ordered Hf0.5Ti0.5SeTe (P-3m1, #164) was studied in BEEF-vdW, where its theoretical bandgap energy equals 0.00 eV. Within PBEsol+DMFT, La2Mn2O3S2 (I4/mmm, #139) (remark: not the ground state) is found to have a theoretical bandgap energy of 3.12 eV. In experiments on MgO5Ti2 (Cmcm), the band gap is 3.6 eV (298 K). Within HSE06, MgO5Ti2 (Cmcm, #63) is found to have a theoretical bandgap energy of 4.53 eV. Within MS-PBEl, Ta5Hg (P4/mmm) (on the lattice of Zr5Hg) is found to have a theoretical bandgap energy of 0.00 eV. In the lab, unstrained CdSe (hexagonal, P63mc) shows a band gap of 1.74 eV. Within BEEF-vdW, wurtzite CdSe (P63mc) (-1% uniaxial strain along [1-100]) is found to have a theoretical bandgap energy of 0.52 eV. AsB2P (P-4m2, #115) (at a pressure of 16 GPa) was studied in DSH, where its theoretical bandgap energy equals 1.74 eV. Within GGA-PBEsol, ordered AlSI0.5Br0.5 (Cm, #8) (strained +1.2% in shear between [010] and [100]) is found to have a theoretical bandgap energy of 1.76 eV. GeMn2Pt (P4/mmm, #123) (uniaxial strain ε = -1.2% along [100]) was studied in GGA-PBEsol, where its theoretical bandgap energy equals 0.00 eV. When unstrained FeSi2 (β, Cmce) is measured, the band gap is 0.85 eV (direct). γ-FeSi2 (+3.6% equibiaxial strain in (001)) was studied in LDA, where its theoretical bandgap energy equals 0.00 eV. Within r2SCAN+rVV10+SOC, PtSSe5Sn2 (P3m1, #156) is found to have a theoretical bandgap energy of 0.33 eV. Within LC-ωPBE, Au2BaSnTe4 (I222, #23) is found to have a theoretical bandgap energy of 5.19 eV. Within optB88-vdW, SbTiV2 (P4_2/mmc, #131) is found to have a theoretical bandgap energy of 0.00 eV.